First-principles data

Crystal; Case; Method; Remark; Arrhenius activation energy of the reaction from the adsorbed state at 250 °C [eV]; Base-10 logarithm of the unimolecular rate constant from the adsorbed state in s⁻¹ at 250 °C; Common logarithm of the rate coefficient for the reverse process (per second) at 250 °C; log10 of the reactive sticking coefficient at 250 °C
a-SiO₂ with a surface OH coverage of 4.1 per nm²; "reaction O-H* + ZnEt2 → O-ZnEt* + C2H6 (ZnEt2 = diethylzinc) at a full inhibitor layer of (dimethylamino)trimethylsilane (bound by SiMe3(NMe2) + H* → SiC3H9* + C2H7N; 2.8 per nm²), at a gas pressure of 10 Pa, in a 1.45 nm² simulation cell"; transition-state theory on rev-vdW-DF2//r2SCAN+rVV10; "not checked against measurements; one patch of a glass that a learned potential made; the slab has a lower form; with estimated vibrations"; 1.08; 0.9; -5.0; -12.8
amorphous Si₃N₄ with 4.3 × 10¹⁴ F/cm² and 4.3 × 10¹⁴ NH/cm²; reaction F* + BuSH → SBu* + HF (BuSH = butanethiol), at a gas pressure of 10 Pa, in a 1.16 nm² simulation cell; transition-state theory on ωB97M-V//r2SCAN+rVV10; "r2SCAN+rVV10 missed its lab check on sticking probabilities; its edge-sharing tetrahedra may be unusually reactive; one patch of a glass that a learned potential made; the slab has a lower form"; 1.95; -7.5; 3.9; -17.9